c-[C(CH2)CHCHCHCH]* + O* → c-[C(CH)CHCHCHCH]* + OH* on Rh(211) by optB88-vdW//rev-vdW-DF2 (remark: the same calculation in rev-vdW-DF2 missed its lab check) → activation barrier from the separately adsorbed reactants 1.28 eV
the reaction MoO2(acac)2* + H* → MoO2(acac)* + Hacac* on Mo(110) precovered with 9.1 H per nm², 1.75 nm² cell, Hacac: acetylacetone (enol), acac: acetylacetonate by RPBE//rev-vdW-DF2 (remark: the barrier may be too high, as the path starts above the reactants' lowest state; the barrier may be too low, as DFT didn't follow the whole path; a lower path may have been missed; DFT didn't follow the whole path) → activation barrier from the separately adsorbed reactants 2.41 eV
the reaction Ir(hfac)* + O* → Ir(CF3C(O)CC(CF3)O)* + OH* on Ir(111), hfac: hexafluoroacetylacetonate by rev-vdW-DF2 (remark: this method missed its lab check; the barrier may be too low, as DFT didn't follow the whole path) → activation barrier from the separately adsorbed reactants 1.88 eV
reaction Ru(acac)2(CO)2* + O* → Ru(CH3C(O)CHC(CH2)O)(acac)(CO)2* + OH* on Ru(0001), acac: acetylacetonate by optB88-vdW//rev-vdW-DF2 (remark: the same calculation in rev-vdW-DF2 missed its lab check) → activation barrier from the separately adsorbed reactants 1.12 eV
elementary step Al(CH3CH(CH2)CH3)3* + TiI4* → Al(CH3CH(CH2)CH3)3I* + TiI3* over Al3Ti(110) with Al termination by RPBE//rev-vdW-DF2 → activation barrier from the separately adsorbed reactants 0.08 eV
the reaction AlH3F* + TiF3* → TiHF3* + AlH2F* on Al-terminated γ-TiAl(110) by r²SCAN+rVV10//rev-vdW-DF2 (remark: the same calculation in rev-vdW-DF2 missed its lab check; a bond is so stretched that an adsorbate may be little more than its pieces; the energy of spin polarization is rev-vdW-DF2's; the barrier may be far too high, as the path may not begin at the reactant's lowest pose; the path may not begin at the reactant's pose; the slab's lower magnetic state isn't used) → activation barrier from the separately adsorbed reactants 0.66 eV
the reaction H2O* + Cl* → HCl* + OH* on Si/Ti-terminated C54-TiSi2(131) (axes a < b < c) by RPBE//rev-vdW-DF2 (remark: freeing the products takes more than this barrier; a reactant or product has no intact minimum) → activation barrier from the separately adsorbed reactants 1.31 eV
the reaction WOF4* + SiI3* → WOF3* + SiFI3* on Si-terminated tetragonal WSi2(112) by RPBE//rev-vdW-DF2 (remark: further bonds break past the saddle) → activation barrier from the separately adsorbed reactants 0.70 eV
the reaction Al(CH3)2* + TaCl5* → Al(CH3)2Cl* + TaCl4* on Al-terminated Al3Ta(110) by RPBE//rev-vdW-DF2 → activation barrier from the separately adsorbed reactants 0.29 eV
reaction Ti(N(CH3)2)3(NH2)(Cp)* + H* → Ti(N(CH3)2)2(NH2)(Cp)* + HN(CH3)2* on N/Ti-terminated TiN(100) by optB88-vdW//rev-vdW-DF2 (remark: the same calculation in rev-vdW-DF2 missed its lab check; the saddle is only one stage's, and another may be higher; DFT didn't follow the whole path) → activation barrier from the separately adsorbed reactants 0.99 eV
elementary step IrH(PF3)4* + H* → Ir(PF3)4* + H2* on Al/Ir-terminated IrAl(110) by optB88-vdW//rev-vdW-DF2 (remark: the same calculation in rev-vdW-DF2 missed its lab check; only an estimate, as no saddle converged) → activation barrier from the separately adsorbed reactants 2.10 eV
reaction Al(CH3)2Cl2* + ScCl2* → Al(CH3)Cl2* + Sc(CH3)Cl2* on the Al/Sc-terminated Al3Sc(111) surface by r²SCAN+rVV10//rev-vdW-DF2 (remark: the same calculation in rev-vdW-DF2 missed its lab check; the saddle is only one stage's, and another may be higher; DFT didn't follow the whole path) → activation barrier from the separately adsorbed reactants 0.94 eV
reaction Co(Cp)* + O* → Co(cyclo[CCHCHCHCH])* + OH* on Co(0001) by optB88-vdW//rev-vdW-DF2 (remark: the same calculation in rev-vdW-DF2 missed its lab check) → activation barrier from the separately adsorbed reactants 1.55 eV
CH3C(CH2)N* + O* -> CH3C(CH)N* + OH* on W (110) by rev-vdW-DF2 (remark: this method missed its lab check) → activation barrier from the separately adsorbed reactants 1.25 eV
elementary step *IrCl3 + *SiI3 → *IrCl2 + *SiClI3 on the Si-terminated (011) surface of IrSi (b < a < c setting) by r²SCAN+rVV10//rev-vdW-DF2 (remark: the same calculation in rev-vdW-DF2 missed its lab check; a bond is so stretched that an adsorbate may be little more than its pieces; a lower path, on which other bonds change too, may exist; the barrier may be far too high, as the path may not begin at the reactant's lowest pose; further bonds break past the saddle) → activation barrier from the separately adsorbed reactants 1.37 eV
CH3C* + O* -> CH2C* + OH* on Cu (111) by optB88-vdW//rev-vdW-DF2 (remark: the same calculation in rev-vdW-DF2 missed its lab check) → activation barrier from the separately adsorbed reactants 0.87 eV